First-principles data

Au1 Cu1 O4 Se1 in P2_1/c / r2SCAN+rVV10 (remark: the magnetic order is undecided) / maximum local magnetic moment: 0.65 Bohr magnetons / saturation magnetization: 0.00 T / FM stabilisation energy against the most favourable competing order: -8 meV per magnetic atom
Cu1 Sr1 Ti1 in I4/mmm / DFT (r2SCAN) (remark: the magnetic order is undecided) / magnetic moment per atom: 0.0 μB/atom
Cu1 Ga1 Ni1 Sc1 in F-43m / revTPSS / bulk modulus: 137 GPa
FeAlSb in P3m1 / r2SCAN+rVV10 / crystal density: 5.52 g/cm³ / energy relative to competing phases: 161 meV/atom / E_coh per atom: 3.85 eV atom⁻¹ / DOS at the Fermi level: 0.36 per eV per atom
Ba1 Ge2 Hg1 O6 in P2_1 / DFT (r2SCAN) / crystal density: 5.57 g/cm³ / energy relative to competing phases: 62 meV/atom / E_coh per atom: 4.56 eV atom⁻¹
O7 Ru1 Te1 Ti1 in P2_1/c / r2SCAN+rVV10 / calculated VBM–CBM gap: 0.8 eV
As2 Ni1 Y2 in P6_3/mmc / DFT (r2SCAN) / heat of formation: -1.4 eV atom⁻¹
Zr4C3N in R-3m / DFT (r2SCAN) / heat of formation: -1.3 eV atom⁻¹
Co2Fe6VO8(PO4)3 in P1 / r2SCAN+U / heat of formation: -2.0 eV atom⁻¹
Mo1 Ni2 Si2 in P2_1/c / DFT (r2SCAN) / magnetic moment per atom: 0.0 μB/atom
Y3AlSb4 in Cmmm / r2SCAN+rVV10 / average volume per atom: 28 A^3/atom
Ge2 La3 Nb2 in Cmcm / DFT (r2SCAN) / heat of formation: -0.5 eV atom⁻¹